Simulation summary

compound & case & method & remark & A_iso(¹¹⁵In) [MHz] & ¹¹⁵In anisotropic HF coupling A_aniso (A∥ = A_iso + 2A_aniso) [MHz] \\
\hline
cubic In₂O₃ & Zn at the In position next to N at the O position (Zn_In–N_O), charge -1, spin 1/2, on the In site with 6 O at a mean 2.19 Å, about C1 symmetry, nucleus: In with 1 N at 2.11 Å and 5 O at 2.20 to 2.23 Å, 2.11 Å from the atom with the most spin & HSE06 hybrid DFT & the isotropic part lacks core polarization & -223 & -2.83 \\